First-principles data

1. TaVO5 [P4/n]: r²SCAN lattice vibrational free energy at 50 K 73 meV atom⁻¹, lattice vibrational free energy at 100 K 72 meV atom⁻¹, lattice vibrational free energy at 200 K 62 meV atom⁻¹, lattice vibrational free energy at 298 K 46 meV atom⁻¹, lattice vibrational free energy at 600 K -40 meV atom⁻¹, lattice vibrational free energy at 1000 K -207 meV atom⁻¹
2. orthorhombic CdVO₃Cl [Pnma]: r²SCAN lattice vibrational free energy at 50 K 60 meV atom⁻¹, lattice vibrational free energy at 100 K 57 meV atom⁻¹, lattice vibrational free energy at 200 K 44 meV atom⁻¹, lattice vibrational free energy at 298 K 22 meV atom⁻¹, lattice vibrational free energy at 600 K -83 meV atom⁻¹, lattice vibrational free energy at 1000 K -277 meV atom⁻¹
3. rhombohedral Gd₆OsO₁₂ [R3̄]: r²SCAN lattice vibrational free energy at 50 K 57 meV atom⁻¹, lattice vibrational free energy at 100 K 55 meV atom⁻¹, lattice vibrational free energy at 200 K 43 meV atom⁻¹, lattice vibrational free energy at 298 K 24 meV atom⁻¹, lattice vibrational free energy at 600 K -74 meV atom⁻¹, lattice vibrational free energy at 1000 K -260 meV atom⁻¹
4. orthorhombic InS [Pnnm]: r²SCAN lattice vibrational free energy at 50 K 32 meV atom⁻¹, lattice vibrational free energy at 100 K 27 meV atom⁻¹, lattice vibrational free energy at 200 K 7 meV atom⁻¹, lattice vibrational free energy at 298 K -24 meV atom⁻¹, lattice vibrational free energy at 600 K -162 meV atom⁻¹, lattice vibrational free energy at 1000 K -404 meV atom⁻¹
5. cubic Laves phase SrRh₂: r²SCAN lattice vibrational free energy at 50 K 22 meV atom⁻¹, lattice vibrational free energy at 100 K 17 meV atom⁻¹, lattice vibrational free energy at 200 K -8 meV atom⁻¹, lattice vibrational free energy at 298 K -44 meV atom⁻¹, lattice vibrational free energy at 600 K -199 meV atom⁻¹, lattice vibrational free energy at 1000 K -464 meV atom⁻¹
6. BaHfSi3O9 [P-6c2]: r²SCAN lattice vibrational free energy at 50 K 87 meV atom⁻¹, lattice vibrational free energy at 100 K 85 meV atom⁻¹, lattice vibrational free energy at 200 K 77 meV atom⁻¹, lattice vibrational free energy at 298 K 62 meV atom⁻¹, lattice vibrational free energy at 600 K -16 meV atom⁻¹, lattice vibrational free energy at 1000 K -172 meV atom⁻¹
7. MgBeS2 [I-42d]: r²SCAN lattice vibrational free energy at 50 K 59 meV atom⁻¹, lattice vibrational free energy at 100 K 57 meV atom⁻¹, lattice vibrational free energy at 200 K 48 meV atom⁻¹, lattice vibrational free energy at 298 K 31 meV atom⁻¹, lattice vibrational free energy at 600 K -58 meV atom⁻¹, lattice vibrational free energy at 1000 K -234 meV atom⁻¹
8. orthorhombic Ga₂SiO₄F₂ [Pnma]: r²SCAN lattice vibrational free energy at 50 K 80 meV atom⁻¹, lattice vibrational free energy at 100 K 80 meV atom⁻¹, lattice vibrational free energy at 200 K 73 meV atom⁻¹, lattice vibrational free energy at 298 K 61 meV atom⁻¹, lattice vibrational free energy at 600 K -12 meV atom⁻¹, lattice vibrational free energy at 1000 K -161 meV atom⁻¹
9. tetragonal Ag₂ZnGeTe₄ [I4̄]: r2SCAN+rVV10 lattice vibrational free energy at 50 K 19 meV atom⁻¹, lattice vibrational free energy at 100 K 11 meV atom⁻¹, lattice vibrational free energy at 200 K -18 meV atom⁻¹, lattice vibrational free energy at 298 K -60 meV atom⁻¹, lattice vibrational free energy at 600 K -230 meV atom⁻¹, lattice vibrational free energy at 1000 K -517 meV atom⁻¹
10. orthorhombic PbAlO(BO₃) [Pnma]: r²SCAN lattice vibrational free energy at 50 K 92 meV atom⁻¹, lattice vibrational free energy at 100 K 91 meV atom⁻¹, lattice vibrational free energy at 200 K 83 meV atom⁻¹, lattice vibrational free energy at 298 K 69 meV atom⁻¹, lattice vibrational free energy at 600 K -5 meV atom⁻¹, lattice vibrational free energy at 1000 K -155 meV atom⁻¹
11. tetragonal Be₂TeSe [P4̄m2]: r²SCAN lattice vibrational free energy at 50 K 55 meV atom⁻¹, lattice vibrational free energy at 100 K 53 meV atom⁻¹, lattice vibrational free energy at 200 K 40 meV atom⁻¹, lattice vibrational free energy at 298 K 19 meV atom⁻¹, lattice vibrational free energy at 600 K -83 meV atom⁻¹, lattice vibrational free energy at 1000 K -275 meV atom⁻¹
12. rhombohedral YBiSe₃ [R3m]: r2SCAN+rVV10 lattice vibrational free energy at 50 K 22 meV atom⁻¹, lattice vibrational free energy at 100 K 15 meV atom⁻¹, lattice vibrational free energy at 200 K -11 meV atom⁻¹, lattice vibrational free energy at 298 K -48 meV atom⁻¹, lattice vibrational free energy at 600 K -207 meV atom⁻¹, lattice vibrational free energy at 1000 K -478 meV atom⁻¹
13. orthorhombic Ba₃Al₂As₄ [Pnma]: r2SCAN+rVV10 lattice vibrational free energy at 50 K 27 meV atom⁻¹, lattice vibrational free energy at 100 K 21 meV atom⁻¹, lattice vibrational free energy at 200 K -2 meV atom⁻¹, lattice vibrational free energy at 298 K -37 meV atom⁻¹, lattice vibrational free energy at 600 K -186 meV atom⁻¹, lattice vibrational free energy at 1000 K -443 meV atom⁻¹
14. orthorhombic RbNH₂SO₃ [Pbca]: r²SCAN lattice vibrational free energy at 50 K 145 meV atom⁻¹, lattice vibrational free energy at 100 K 142 meV atom⁻¹, lattice vibrational free energy at 200 K 131 meV atom⁻¹, lattice vibrational free energy at 298 K 113 meV atom⁻¹, lattice vibrational free energy at 600 K 33 meV atom⁻¹, lattice vibrational free energy at 1000 K -118 meV atom⁻¹
15. triclinic BaLaMnNbO₆ [P1]: r2SCAN+U lattice vibrational free energy at 50 K 54 meV atom⁻¹, lattice vibrational free energy at 100 K 52 meV atom⁻¹, lattice vibrational free energy at 200 K 40 meV atom⁻¹, lattice vibrational free energy at 298 K 19 meV atom⁻¹, lattice vibrational free energy at 600 K -83 meV atom⁻¹, lattice vibrational free energy at 1000 K -275 meV atom⁻¹
16. rhombohedral Ag₆IrF₁₂ [R3̄]: r²SCAN lattice vibrational free energy at 50 K 35 meV atom⁻¹, lattice vibrational free energy at 100 K 30 meV atom⁻¹, lattice vibrational free energy at 200 K 9 meV atom⁻¹, lattice vibrational free energy at 298 K -22 meV atom⁻¹, lattice vibrational free energy at 600 K -159 meV atom⁻¹, lattice vibrational free energy at 1000 K -399 meV atom⁻¹